formula  system  functional  remark  result
originally pristine α-quartz SiO₂(0001) siloxane surface that has adsorbed 0.7 HF per square nanometer  simulation cell with a 1.44 nm² cross-section parallel to the surface  r²SCAN+rVV10  a rebuilt layer, which a real surface needn't reach  mean Bader charge before the modification (surface O bonded to 1 H of the added atoms) -1.68 e; mean Bader charge after the modification (surface O bonded to 1 H of the added atoms) -1.50 e; mean length of the intact back bonds to Si before the modification (surface O bonded to 1 H of the added atoms) 1.623 Å; mean length of the intact back bonds to Si after the modification (surface O bonded to 1 H of the added atoms) 1.601 Å
gaseous SiMe3(iPr)  -  PBE0-D3(BJ)  -  dipole moment 0.13 D; HOMO energy -7.50 eV; calculated HOMO-LUMO gap 7.26 eV; zero-point energy 536.4 kJ/mol; standard entropy at 298 K 430 J/(mol K); harmonic wavenumber of the strongest infrared band 852 cm-1
glassy InGaZnO₄  O atom (bonded to 1 In and 2 Ga at 1.81 to 2.25 Å), defect-free, melt-quenched sample 5  r²SCAN with semicore states  such values missed their lab check; a learned potential made the glass  quadrupole coupling C_Q of ¹⁷O 5.60 MHz
magnesium monoxide (MgO)  Tc_Mg, global-minimum configuration found for each charge state  r²SCAN  the supercell may bias an open shell's anisotropy; not checked against measurements  slope of the formation energy with tensile biaxial strain in the (001) plane (charge 0, minimum over orientations) -56 meV/%; slope of the formation energy with tensile biaxial strain in the (001) plane (charge 0, maximum over orientations) -24 meV/%; slope of the formation energy with tensile strain under uniaxial stress along [110] (charge 0, minimum over orientations) -27 meV/%; slope of the formation energy with tensile strain under uniaxial stress along [110] (charge 0, maximum over orientations) -12 meV/%
SiH₃N(C(CH₃)(NCH₃))(CH₃)(ad) on the copper (111) crystal face  -  rev-vdW-DF2  some starts fell apart, so it may be short-lived  zero-point energy change on adsorption -0.02 eV; net Bader charge on the adsorbate -0.11 e; work function change on adsorption (one adsorbate per 0.9 nm²) -1.64 eV; highest harmonic wavenumber of the adsorbate 3087 cm-1
SiCl₂F* dissociation to SiClF* + Cl* on Ni-terminated δ-Ni₂Si(100) (cell axes ordered b < a < c)  -  RPBE//rev-vdW-DF2  not checked against measurements  reaction energy (each species adsorbed separately) -0.04 eV
clean (110) surface of molybdenum  band of the in-plane vibration of H bonded to three Mo (mixed with the up-and-down vibration of H bonded to three Mo; 2 modes per cell) at the reacting site after the step EtSH → SEt* + H* (EtSH dissociates at a bond to H), cell covering 1.1 square nanometres  GGA-PBEsol  such values missed their lab check in r2SCAN+rVV10; the product may have lower forms  harmonic wavenumber (intensity-weighted mean) 771 cm-1
bare Ir(111)  N atom (bonded to 2 C and Zr; one of 2 alike) of intact adsorbed Zr(NMe2)4, coverage 0.98 per nm²  PBEsol ΔSCF on r²SCAN+rVV10 geometries  its lab check passed, but had no case like this  core-level N 1s binding energy (from the Fermi level, calibrated to one measured line) 397.56 eV
the gas-phase dissociative ionization e⁻ + AsOBr3 → AsBr3⁺ + O + 2 e⁻  -  r²SCAN-D4//ωB97X-D3(BJ)  not checked against measurements  thermochemical threshold energy at 0 K 12.71 eV
NH₂/NH-terminated amorphous Si₃N₄ (4.3 NH₂/nm², 4.3 NH/nm²)  reaction N-H* + MoO2Cl2 → N-MoO2Cl* + HCl at a full inhibitor layer of hexafluoroacetylacetone (enol) (bound by Hhfac + NH2* → C5HO2F6* + NH3; 1.7 per nm²), less one molecule per cell,, cell footprint 1.16 nm²  r²SCAN+rVV10  not checked against measurements; its edge-sharing tetrahedra may be unusually reactive; one patch of a glass that a learned potential made; the slab has a lower form  reaction energy (from the separated reactants to the separated products) -0.15 eV
splitting of chemisorbed AlH(CH₃)₂F into adsorbed Al(CH₃)₂F and a hydrogen adatom on Al-terminated Al₃Ta(110)  -  optB88-vdW//rev-vdW-DF2  the same calculation in rev-vdW-DF2 missed its lab check; an earlier saddle may be higher; no saddle was found on the path; the top lies below the separated reactants or products  energy of the proposed path's top above the adsorbed reactant 0.30 eV
the aqueous cleavage of the Si-O bond of Si(OSi(OH)3)2(OH)-OSi(OH)3 (a cluster model of SiO2) by OH⁻  3 further explicit waters, etchant at 1 mol/L, associative path  r²SCAN-D4/SMD//B3LYP-D4  this method missed its lab check  Gibbs energy barrier at 25 °C (largest rise from the reactants or any minimum reached first) 70.6 kJ/mol; log10 of the Eyring rate per bond in s⁻¹ (25 °C, 1 mol/L of etchant) 0.4
the reaction CH2CHCH* → CHCHCH* + H* on Al/Ir-terminated IrAl(110)  -  rev-vdW-DF2  this method missed its lab check  activation barrier from the adsorbed reactant 0.36 eV
elemental silicon (Si)  Sn_Si-Feᵢ pair, charge +1, spin 3/2, about C2v symmetry, nucleus: Sn with 4 Si at 2.53 to 2.61 Å and 1 Fe at 2.76 Å, part of the defect, 2.76 Å from the atom with the most spin  HSE  the isotropic part lacks core polarization  principal ¹¹⁹Sn hyperfine value (smallest in size) -6.05 MHz; principal ¹¹⁹Sn hyperfine value (middle in size) -18.9 MHz; principal ¹¹⁹Sn hyperfine value (largest in size) -83.6 MHz
the gas-phase dissociation GaMe(OH) → Ga(OH) + CH3  -  PBE0-D3(BJ)//ωB97X-D3(BJ)  not checked against measurements  bond dissociation energy at 0 K 0.95 eV
gas-phase reaction MoO3 → MoO2 + O  -  ωB97M-V//PBE0-D3(BJ)  not checked against measurements  bond dissociation enthalpy at 298 K 556.0 kJ/mol; Gibbs energy of reaction at 298 K and 1 bar 510 kJ/mol; Gibbs energy of reaction at 500 K and 1 bar 479 kJ/mol; Gibbs energy of reaction at 700 K and 1 bar 448 kJ/mol